Simulation summary

Q: What does PET-OMAD-S (machine-learned potential) give for ordered Hf0.5Zr0.5Mo2O8 (space group No. 6) (biaxially strained by +1.6% in the (001) plane, cell otherwise fixed)?
A: The energy relative to the unstrained cell is 3.587 meV/atom and the mean in-plane stress, positive in tension is 1.823 GPa.

Q: What does SevenNet-0 (machine-learned potential) give for W2NiAl3 (space group No. 166)?
A: The formation energy is -0.3 eV per atom.

Task: estimate the DFT-r2SCAN result for Zr5Al2C3 (space group R-3m).
Answer: density of states within about 0.2 eV of the Fermi level 0.276 states/eV per atom

Task: estimate the DFT-r2SCAN result for Ta3CrW2C3 (space group No. 156).
Answer: formation energy -0.3 eV per atom

Q: What does DFT-HSE06 give for Fe3Co3Pt2 (space group No. 69)?
A: The calculated band gap is 0.0 eV.

Task: estimate the SCAN result for ordered Zr1.5Ti1.5CN2 (space group No. 25) (remark: doubtful: it includes the strain energy of another functional's geometry).
Answer: formation energy -1.6 eV per atom

Task: estimate the DFT-r2SCAN result for chromium monosilicide (space group No. 14) (-3% strain along [100], no Poisson relaxation).
Answer: mean distance to the nearest neighbour 2.334 Å, shortest distance from Si to its first shell of neighbours 2.334 Å and longest distance from Si to its first shell of neighbours 2.924 Å

Q: What does DFT-PBEsol give for ordered Zr0.5Ti1.5B (space group No. 1) (P1 site ordering, fraction of unlike pairs = 46%)?
A: The density of states within about 0.4 eV of the Fermi level is 0.805 states/eV per atom, the highest zone-centre vibration of the computed cell is 749.7 cm⁻¹ and the energy relative to the Cm order is -2.322 meV/atom.

Task: estimate the DFT (LDA) result for TiNi3 (space group No. 59) (remark: doubtful: it includes the strain energy of another functional's geometry).
Answer: energy relative to the P63/mmc structure 61.02 meV/atom

Task: estimate the r2SCAN+SOC result for LaPd5 (space group No. 216) (same cell size and shape as LaCu5).
Answer: density of states within about 0.2 eV of the Fermi level 0.709 states/eV per atom

Task: estimate the PET-MAD-S 1.6 (machine-learned potential) result for La3RhIn3Sn2 (space group No. 189).
Answer: volume 27 Å³ per atom

Task: estimate the rev-vdW-DF2 result for germyl chloride (space group No. 36) (under 1 GPa).
Answer: volume 14 Å³ per atom

Task: estimate the DFT-r2SCAN result for ScInPbCl6 (space group No. 149) (same cell size and shape as ScInPbBr6).
Answer: hole mass (harmonic mean over directions) 1.621 m_e

Q: What does DFT-r2SCAN give for Hf2CrNi (space group P4/mmm)?
A: The density of states within about 0.2 eV of the Fermi level is 0.810 states/eV per atom, the mean Fermi velocity is 3.581 10⁵ m/s, the spin polarisation near the Fermi level is -15.30 %, the shear modulus (Hill average) is 61.10 GPa, the Young's modulus (Hill average) is 159.5 GPa and the elastic constant C11 is 237.0 GPa.

Q: What does PET-OMat-S (machine-learned potential) give for Zn6S4SeTe (space group P3m1)?
A: The volume is 22 Å³ per atom.

Task: estimate the vdW-DF2 result for In5C3N (space group P63mc) (+0.75% biaxial strain in the (10-10) plane).
Answer: energy relative to the unstrained cell 0.644 meV/atom and mean in-plane stress, positive in tension 0.856 GPa

Task: estimate the HSE06+D3 result for ZnGa2S4 (space group P-3m1) (at 4 GPa).
Answer: volume 19 Å³ per atom

Task: estimate the rev-vdW-DF2 result for W3Se3S2Te (space group No. 8) (sheared by +6.75% between the [100] and [010] axes).
Answer: electron effective mass 0.62 electron masses

Task: estimate the SevenNet-0 (machine-learned potential) result for Hf2CSb (space group No. 194).
Answer: shear modulus (Hill average) 55.63 GPa, Young's modulus (Hill average) 145.0 GPa, elastic constant C11 199.8 GPa, elastic constant C12 84.37 GPa, elastic constant C13 91.30 GPa and elastic constant C33 171.2 GPa

Q: What does mTASK give for Sr2CaGa2P4 (space group P1)?
A: The calculated smallest direct gap is 2.381 eV.

Task: estimate the DFT-r2SCAN result for MnCu4S5 (space group No. 82).
Answer: lattice constant a 8.215 Å, lattice constant c 5.267 Å, density 4.386 g/cm³ and mean distance to the nearest neighbour 2.250 Å

Q: What does DFT-PBEsol give for ordered Hf1.5Ti2.5C2SO (space group No. 6) (same cell size and shape as Hf3Zr5C4S2O2)?
A: The density of states within about 0.4 eV of the Fermi level is 0.432 states/eV per atom.

Task: estimate the DFT-PBEsol result for TiPdGe (space group No. 187).
Answer: formation energy -0.7 eV per atom

Q: What does LDA+U give for Ag2MnWO6 (space group No. 146)?
A: The largest spin moment on one atom is 3.067 μB.